First-principles data

We ran r²SCAN on NiAs-type AlAs (remark: without scattering by electrons; metallic, and in good metals electrons carry most of the heat; the lattice part leaves out scattering by electrons, so may be too high) and found that its Wiedemann–Franz electronic thermal conductivity at 300 K is 19.00 W/m-K, its aa component of the lattice thermal conductivity tensor at 300 K (BTE with r2SCAN force constants) is 3.94 W/m-K, its κph(300 K) parallel to b from the Peierls–Boltzmann equation at the r²SCAN level is 3.94 W/m-K, its c-axis lattice thermal conductivity at 300 K from the Boltzmann transport equation with r2SCAN is 5.95 W/m-K, its average LTC at 300 K excluding isotope scattering, from r2SCAN Boltzmann transport calculations is 4.61 W/m-K and its maximum directional lattice thermal conductivity at 300 K from the Boltzmann transport equation with r2SCAN is 5.95 W/m-K. Experiment gives AlAs (F-43m) a thermal conductivity of 0.91 W/(cm K). Experiment gives AlAs (sphalerite, F-43m) a thermal conductivity of 84 W/(m K) (300 K).